Si(NH2)3-NH2 + HF reaction in water (Si–N bond breaking, silicon nitride cluster model), 6 extra explicit H2O, [etchant] = 1 M, associative alternative to the lowest pathway found by ωB97M-V/SMD//B3LYP-D4 (remark: this method missed its lab check; ωB97M-V's Si-N barriers are far below those from measured etch rates) => Gibbs energy barrier at 25 °C (largest rise from the reactants or any minimum reached first) 28.4 kJ/mol
PtAl2 (Fm-3m), free-standing 0.21 nm thick (110) film, 1 atomic layer by PBEsol on rescaled r2SCAN geometries (remark: not checked against measurements) => excess energy over the bulk crystal (0 K) 1.566 eV/atom, excess energy per nominal surface area (0 K) 1.53 J/m²
As vacancy with added Cl near the Al2O3/As-terminated In0.5Ga0.5As(001) interface, 1.1 Å deep in In0.5Ga0.5As, interface 1, top As-terminated In0.5Ga0.5As(001)/Al2O3 interface by HISS (remark: one site in one model; includes a wider rearrangement of the stack; its depth differs with its charge; not checked against measurements) => binding energy (positive if bound) relative to a free Cl atom (charge 0 before and after) 3.87 eV
short-circuited capacitor of tetragonal P4mm BaTiO3 (001) between a SrO-terminated SrRuO3(001) bottom electrode and a SrO-terminated SrVO3(001) top electrode, 17 cation planes thick, ending in TiO2, cubic perovskite SrRuO3 and cubic perovskite SrVO3 strained to fit the film, abrupt single-domain model, polarized away from the top interface, reached by spontaneous reversal from the opposite polarity by LDA on r2SCAN+rVV10 geometries (remark: the same calculation in HSE06 missed its lab check; sensitive to spin; a band edge is near the Fermi level in r2SCAN+rVV10, so carriers may spill into the film) => electron barrier (interface that the polarization points away from) 0.36 eV, electron barrier (interface that the polarization points toward) -0.02 eV, hole barrier (interface that the polarization points away from) 1.41 eV, hole barrier (interface that the polarization points toward) 1.79 eV
clean molybdenum (110) surface, ordered monolayer of the sulfonic acid C6H6O3S (R-SO3H → RSO3* + ½ H2, R = phenyl), Γ = 4.77 molecules nm⁻², 2/cell by rev-vdW-DF2 => mean number of bonds to the surface 3 per molecule, mean bond length from the molecule's O to the surface's Mo 2.24 Å
bare Rh(111) surface, C atom (in CO; bonded to O, and to 3 Rh of the surface) of the adsorbed product of the step Ni(CO)4 → Ni(CO)3* + CO*, surface coverage 1.01 nm⁻² by r2SCAN on r2SCAN+rVV10 geometries (remark: the product may have lower forms) => Bader charge of C (ground state) 0.77 e, Bader charge of C (with the core hole, counting its charge) 0.06 e, adsorbate's gain of Bader electrons with the core hole (which overstates the charge transfer) 1.17
interstitial F in amorphous In-Ga-Zn oxide (In:Ga:Zn = 1:4:1) by DD-PBE0 (remark: a learned potential made the glass; not checked against measurements; a lower hop is often missed; one hop doesn't show how mobile it is) => standard deviation over sites of the lowest single-hop barrier (charge -1, F moves to another place) 0.46 eV
SiHI2 adsorbed on Si-terminated C54-TiSi2(111) precovered with 4.4 CH3CH(CH3)O per nm², 1.36 nm² cell by rev-vdW-DF2 (remark: the surface itself rearranges; the layer rearranges into a higher form than its reference, and a lower one may exist; the layer has a lower arrangement that the search missed; the search may have missed a lower arrangement of the layer) => shortest bond from adsorbate Si to surface Ti 2.58 Å, shortest bond from adsorbate Si to surface Si 2.62 Å, longest I-Si bond length within the adsorbate 2.60 Å, Si-H bond length within the adsorbate 1.50 Å
diamond cubic Si (Fd-3m), Sn on Si's site next to interstitial Ni, net spin 1 μB at charge +1 and 0 μB at charge 0 by HSE (remark: the pair isn't bound at some charges) => mass-weighted displacement ΔQ between the charge states (+1/0) 1.73 amu^½ Å, largest displacement of an atom between the charge states (+1/0) 0.18 Å
Al3Zr (I4/mmm), free-standing 0.44 nm thick (101) film, D023 structure, 9 atomic layers, both faces Al-terminated and cut 0.49 Å above the next Al layer by PBEsol + non-self-consistent spin-orbit coupling on rescaled r2SCAN geometries (remark: the relaxation wasn't fully converged; functionals differ widely on its moments) => density of states at the Fermi level 1.06 states/(eV atom)
Ga interstitial in a-Ni50Ta50, starting positions at the largest voids, after relaxation, mean over sites by RPBE on r2SCAN geometries (remark: the same calculation in r2SCAN missed its lab check; a learned potential made the glass; some hops end in hardly any well; single hops understate the barrier to diffusion) => barrier of the easiest single hop 1.17 eV
SiO2 on Si(001), Si atom (bonded to 3 O at 1.61 to 1.62 Å and 1 B at 2.09 Å; bonded to the added B; 0.3 Å into the Si from the interface) at a Si dangling bond (backed by three Si, a model of the Pb1 centre) with B in place of the Si (charge 0; 1.1 Å into the Si from the interface) in a stack by HSE06 ΔSCF (remark: atoms' shifts narrowly missed their lab check; one small model of the interface; the frozen core made Si's shifts 12% too large in test molecules) => core-level Si 2p binding-energy shift (relative to the same atom without the defect) -0.08 eV